Computed values

- Mg1 Se4 Zn3 [P-43m, No. 215], Se-site P (P_Se), 1/16 substitution: r2SCAN+D3(BJ)-ATM energy of substitution 2.46 eV
- C4 Hf1 Si1 Ti2 [P3m1, No. 156], Ti-site Zr (Zr_Ti) (site 1 of 2), 1/8 substitution: vdW-DF-cx (remark: doubtful: it includes the strain energy of another functional's geometry) energy of substitution 0.21 eV